First-principles data

a-Si4O5N2, reaction Si-N + H2 → Si-H + H-N of one molecule with one Si-N bond, FS, typical bond of 1.71 Å, Si bonded to 1 O and 3 N, leaving N to 3 Si at 113° and 119° to it by r2SCAN+rVV10 (remark: a learned potential made the glass; the attacked bond doesn't fully break) -> Bader charge of the attacked Si 3.05 e, Bader charge of the leaving N -2.04 e, Bader charge of the molecule's attacking H -0.69 e, Bader charge of the transferred H 0.48 e
amorphous Y2Si2O7, reaction Si-O + HF → Si-F + H-O of one molecule with one Si-O bond, at one 1.64 Å bond picked as typical, with the attacked Si bonded to 4 O, and the leaving O to 2 Si at an angle of 134° to the bond, before the molecule comes by r2SCAN+rVV10 (remark: a learned potential made the glass) -> Bader charge of the attacked Si 3.22 e, Bader charge of the leaving O -1.64 e
amorphous Si2N2O, reaction Si-N + CH3OH → Si-OCH3 + H-N of one molecule with one Si-N bond, at one 1.74 Å bond picked for a low product, with the attacked Si bonded to 1 O and 3 N, and the leaving N to 3 Si at angles of 115° and 121° to the bond, in the product by r2SCAN+rVV10 (remark: a learned potential made the glass; the attacked bond doesn't fully break) -> Bader charge of the attacked Si 3.16 e, Bader charge of the leaving N -2.02 e, Bader charge of the molecule's O -1.43 e, Bader charge of the transferred H 0.48 e
BPSG (Si28B6P4O75 model, Si:B:P = 14:3:2), reaction Si-O + HCl → Si-Cl + H-O of one molecule with one Si-O bond, unreacted host alone, at one 1.61 Å bond selected for a low saddle-point energy, between the attacked Si (bonded to 4 O) and the leaving O (bonded to 2 Si, bond angle 140°) by r2SCAN+rVV10 (remark: the glass is a bond-switching model) -> Bader charge of the attacked Si 3.28 e, Bader charge of the leaving O -1.62 e
amorphous CaMgSi2O6, reaction Si-O + HF → Si-F + H-O of one molecule with one Si-O bond, at one 1.65 Å bond picked as typical, with the attacked Si bonded to 4 O, and the leaving O to 2 Si at an angle of 121° to the bond, before the molecule comes by r2SCAN+rVV10 (remark: a learned potential made the glass) -> Bader charge of the attacked Si 3.23 e, Bader charge of the leaving O -1.66 e
SiOₓ (amorphous, x = 1.5, cell formula Si44O66), reaction Si-O + HCl → Si-Cl + H-O of one molecule with one Si-O bond, for one 1.63 Å bond taken because it yields a low product, with the molecule placed alongside but not yet reacted, the attacked Si being bonded to 4 O and the leaving O to 2 Si at an angle of 153° to that bond by r2SCAN+rVV10 (remark: the glass is a bond-switching model) -> Bader charge of the attacked Si 3.27 e, Bader charge of the leaving O -1.64 e, Bader charge of the molecule's Cl -0.40 e, Bader charge of the transferred H 0.40 e
amorphous SiOCN with 11% H (modelled as Si40O40N18C10H14), reaction Si-N + CH3OH → Si-OCH3 + H-N of one molecule with one Si-N bond, at one 1.75 Å bond picked for a low product, with the attacked Si bonded to 2 O and 2 N, and the leaving N to 3 Si at angles of 125° and 126° to the bond, with the molecule beside it, before it reacts by r2SCAN+rVV10 (remark: the glass is a bond-switching model) -> Bader charge of the attacked Si 3.18 e, Bader charge of the leaving N -2.29 e, Bader charge of the molecule's O -1.20 e, Bader charge of the transferred H 0.62 e
organosilicate glass (SiCOH) with 25% of its bridges as Si-CH2-Si (Si32C16O48H32 model), reaction Si-O + H2S → Si-SH + H-O of one molecule with one Si-O bond, for one 1.62 Å bond taken because it yields a low product, with the molecule placed alongside but not yet reacted, the attacked Si being bonded to 4 O and the leaving O to 2 Si at an angle of 131° to that bond by r2SCAN+rVV10 (remark: the glass is a bond-switching model) -> Bader charge of the attacked Si 3.27 e, Bader charge of the leaving O -1.64 e, Bader charge of the molecule's S 0.02 e, Bader charge of the transferred H 0.01 e
a-La2Si2O7, reaction Si-O + H2 → Si-H + H-O of one molecule with one Si-O bond, one representative 1.61 Å bond, the attacked silicon having 4 O neighbours and the leaving O having 1 Si and 2 La neighbours at 95° and 139° from the bond, pre-reaction complex by r2SCAN+rVV10 (remark: a learned potential made the glass) -> Bader charge of the attacked Si 3.21 e, Bader charge of the leaving O -1.54 e, Bader charge of the molecule's attacking H 0.05 e, Bader charge of the transferred H -0.06 e
silicon-rich hydrogenated amorphous silicon nitride (SiN:H) with 13% H (modelled as Si52N56H16), reaction Si-Si + NH3 → Si-NH2 + H-Si of one molecule with one Si-Si bond, at one 2.37 Å bond picked for a low product, with the attacked Si bonded to 3 N and 1 Si, and the leaving Si to 3 N and 1 Si at angles of 98°, 98° and 117° to the bond, at the transition state by r2SCAN+rVV10 (remark: the glass is a bond-switching model; other bonds change too) -> Bader charge of the attacked Si 2.63 e, Bader charge of the leaving Si 2.37 e, Bader charge of the molecule's N -1.40 e, Bader charge of the transferred H -0.10 e
amorphous SiBCN containing 8 atomic percent hydrogen (modeled as Si28B24N54C8H10), reaction Si-N + HBr → Si-Br + H-N of one molecule with one Si-N bond, at one 1.67 Å bond picked as typical, with the attacked Si bonded to 3 N and 1 C, and the leaving N to 3 Si at angles of 124° and 140° to the bond, in the product by r2SCAN+rVV10 (remark: the glass is a bond-switching model; other bonds change too; the attacked bond doesn't fully break) -> Bader charge of the attacked Si 2.94 e, Bader charge of the leaving N -2.06 e, Bader charge of the molecule's Br -0.73 e, Bader charge of the transferred H 0.46 e
borosilicate glass with four B to 15 Si (modelled as Si30B8O72), reaction Si-O + HCl → Si-Cl + H-O of one molecule with one Si-O bond, at one 1.62 Å bond picked as typical, with the attacked Si bonded to 4 O, and the leaving O to 2 Si at an angle of 130° to the bond, in the product by r2SCAN+rVV10 (remark: the glass is a bond-switching model) -> Bader charge of the attacked Si 3.20 e, Bader charge of the leaving O -1.46 e, Bader charge of the molecule's Cl -0.75 e, Bader charge of the transferred H 0.65 e